Calculations on a neutral Cr-on-Pt antisite (site 3 of 5) in MoCrPt14 [P4/mmm] (32-atom cell, from the pure elements) with BEEF-vdW (remark: doubtful: it includes the strain energy of another functional's geometry) yield a defect formation energy of -0.61 eV.